monoclinic HfO2 (P21/c), Nb on Hf's site next to interstitial O, charge -2, spin 1/2, about C1 symmetry, nucleus: O with 3 Hf at 2.14 to 2.21 Å and 1 Nb at 2.32 Å, 2.32 Å from the atom with the most spin by PBEsol on HSE06 geometries -> isotropic ¹⁷O hyperfine coupling a -0.49 MHz, axial ¹⁷O hyperfine coupling b (A∥ = a + 2b) -2.30 MHz, quadrupole coupling eQVzz/h of ¹⁷O -0.79 MHz, net spin on the atom (in its Voronoi cell) 0.026 electrons